First-principles data

Sr3AsP2 (P-62m) by r2SCAN+rVV10 => volumetric mass density 3.82 g/cm^3, energy above the convex hull of competing phases 10 meV atom⁻¹, energy of cohesion 3.93 eV/atom
Sc2GeTe4 (C2/m) by r2SCAN+rVV10 => volumetric mass density 5.42 g/cm^3, energy above the convex hull of competing phases 52 meV atom⁻¹, energy of cohesion 4.21 eV/atom
InSbTe4 (C2/m) by vdW-DF-cx => volumetric mass density 6.80 g/cm^3, density of states at the Fermi energy 0.61 per eV per atom
K3SbS3 (P213) by r2SCAN+rVV10 => volumetric mass density 2.69 g/cm^3, energy above the convex hull of competing phases -107 meV atom⁻¹, energy of cohesion 3.29 eV/atom
CaCoF6 (R-3) by r2SCAN+U => volumetric mass density 3.37 g/cm^3, energy above the convex hull of competing phases -31 meV atom⁻¹
Al4Se3S2 (C2/m) by r2SCAN+rVV10 => volumetric mass density 3.89 g/cm^3, energy above the convex hull of competing phases 199 meV atom⁻¹, energy of cohesion 4.07 eV/atom, density of states at the Fermi energy 0.21 per eV per atom
Cs2V5O13 (I4mm) by r2SCAN+U => volumetric mass density 3.38 g/cm^3, energy above the convex hull of competing phases -2 meV atom⁻¹; vs expt.: density = 3.39 g/cm³ (tetragonal)
Mg2HgCdSe4 (I-42m) by r2SCAN+rVV10 => volumetric mass density 5.15 g/cm^3, energy above the convex hull of competing phases 26 meV atom⁻¹, energy of cohesion 3.02 eV/atom
Sn3W(PO4)6 (R3) by r2SCAN+rVV10 => volumetric mass density 4.00 g/cm^3, energy above the convex hull of competing phases 7 meV atom⁻¹, energy of cohesion 5.47 eV/atom
CuGaF6 (R-3) by r2SCAN+U => volumetric mass density 4.63 g/cm^3, energy above the convex hull of competing phases 14 meV atom⁻¹
AgZn3GaS5 (P1) by r2SCAN => volumetric mass density 4.36 g/cm^3, energy above the convex hull of competing phases 13 meV atom⁻¹, energy of cohesion 3.30 eV/atom
ScVO3 (Pnma) by r2SCAN+U => volumetric mass density 4.62 g/cm^3, energy above the convex hull of competing phases 35 meV atom⁻¹
Sr3IrO6 (P21/c) by r2SCAN => volumetric mass density 6.23 g/cm^3, energy above the convex hull of competing phases 14 meV atom⁻¹, energy of cohesion 5.25 eV/atom
Na3Sr3GaP4 (P63mc) by r2SCAN+rVV10 => volumetric mass density 3.14 g/cm^3, energy above the convex hull of competing phases -23 meV atom⁻¹, energy of cohesion 3.37 eV/atom
SbTe (P-3m1) by r2SCAN+rVV10 => volumetric mass density 6.39 g/cm^3, energy above the convex hull of competing phases 2 meV atom⁻¹, energy of cohesion 2.76 eV/atom, density of states at the Fermi energy 0.018 per eV per atom
CuAl5S8 (P-42m) by r2SCAN => volumetric mass density 2.64 g/cm^3, energy above the convex hull of competing phases 23 meV atom⁻¹, energy of cohesion 4.40 eV/atom; vs expt.: Cu0.5Al2.5S4 (alloy, spinel, Fd-3m): density = 3.06 g/cm³ (X-ray density)
CaZnSe2 (Pmn21) by r2SCAN+rVV10 => volumetric mass density 4.60 g/cm^3, energy above the convex hull of competing phases 137 meV atom⁻¹, energy of cohesion 3.77 eV/atom
ScNi6Ge4 (R-3m) by r2SCAN => volumetric mass density 8.16 g/cm^3, energy above the convex hull of competing phases 84 meV atom⁻¹, energy of cohesion 4.67 eV/atom, density of states at the Fermi energy 0.79 per eV per atom
Y2ZrO5 (Pnma) by r2SCAN+rVV10 => volumetric mass density 6.20 g/cm^3, energy above the convex hull of competing phases 8 meV atom⁻¹, energy of cohesion 7.51 eV/atom
YTi2N3 (I4/mmm) by r2SCAN => volumetric mass density 5.55 g/cm^3, energy above the convex hull of competing phases 214 meV atom⁻¹, density of states at the Fermi energy 0.42 per eV per atom
DyInO3 (P63cm) by HSE06 => volumetric mass density 7.75 g/cm^3, energy above the convex hull of competing phases -1 meV atom⁻¹
LaCd2 (P6/mmm) by r2SCAN => volumetric mass density 7.48 g/cm^3, energy above the convex hull of competing phases -40 meV atom⁻¹, energy of cohesion 2.45 eV/atom, density of states at the Fermi energy 0.72 per eV per atom
SrZrF6 (Cmme) by r2SCAN+rVV10 => volumetric mass density 4.47 g/cm^3, energy above the convex hull of competing phases -3 meV atom⁻¹, energy of cohesion 5.86 eV/atom
Fe3Ir (Fm-3m) by r2SCAN => volumetric mass density 11.74 g/cm^3, energy above the convex hull of competing phases 7 meV atom⁻¹, energy of cohesion 5.44 eV/atom, density of states at the Fermi energy 0.28 per eV per atom